Computed values

hydroxylated monoclinic HfO₂(1̄11) surface (2.3 terminal OH/nm², 2.3 bridging OH/nm²), surface Hf atom (bonded to 6 O, and to N of the adsorbate; 1.5 Å below the adsorbate-free surface's top heavy atom) beside intact adsorbed SiMe3(NMe2), coverage 0.76 per nm² by PBEsol ΔSCF on r2SCAN+rVV10 geometries (remark: its lab check passed, but had no case like this; less sure for a transition metal in a compound) → Hf 4f7/2 BE shift from the substrate signal 0.19 eV